formula & space group & functional & r2SCAN-calculated energy of nondissociative adsorption of H$_2$ [eV] \\
\hline
TiRhCl$_7$(100) surface & Pnnn & r2SCAN meta-GGA & -0.69 \\
LaKSiO$_4$(011) surface & P2$_1$/c & r2SCAN meta-GGA & -0.10 \\
Zn$_3$Cu$_2$Ni$_2$Ge(01$\bar{1}$8) surface & R$\bar{3}$m & r2SCAN meta-GGA & -0.15 \\
chalcopyrite AlCuS$_2$(110) surface & - & r2SCAN meta-GGA & -0.08 \\
CuRh$_7$Ge$_8$(021) surface & Pm & r2SCAN meta-GGA & -0.18 \\
Pd$_3$Mg$_4$Sb$_4$(110) surface & P$\bar{4}$3m & r2SCAN meta-GGA & -0.08 \\
Mo$_2$MgO$_6$(110) surface & P4$_2$/mnm & r2SCAN meta-GGA & -0.13 \\
Mo$_2$V$_2$O$_7$($\bar{1}$21) surface & P$\bar{1}$ & r2SCAN meta-GGA & -0.29 \\